Computed values

At the r2SCAN+rVV10 shifted to the HSE06 gap level, Tl2InSbBr6 [R3] shows a refractive index perpendicular to the c axis at 589 nm of 2.74 and a n (E ∥ c, λ = 589 nm) of 2.65. According to DFT (r2SCAN), Zr2RhAl [Amm2] has a zz component of the Rh electric-field-gradient tensor in its principal axis system of 7.11 ×10²¹ V/m², a rhodium electric field gradient (EFG) asymmetry parameter of 0.10, a zz component of the Al electric-field-gradient tensor in its principal axis system of 2.08 ×10²¹ V/m², an aluminum electric field gradient (EFG) asymmetry parameter of 0.33, an abs(C_Q) for Al of 7.39 MHz and a maximum aluminum nuclear quadrupole resonance (NQR) frequency of 2.17 MHz.